Simulation summary

- melt-quenched amorphous Si2N2O, Mo(Si) defect, mean of the individual site values: hybrid DFT (HSE06) (remark: this method missed its lab check in oxides; a learned potential made the glass) vertical trap level above the valence band edge for q = +2 → +1 1.56 eV, E_CBM − ε_vert(+2→+1) 3.21 eV, vertical trap level above the valence band edge for q = +1 → 0 2.55 eV, E_CBM − ε_vert(+1→0) 2.14 eV, vertical trap level above the valence band edge for q = 0 → +1 0.63 eV, E_CBM − ε_vert(0→+1) 4.05 eV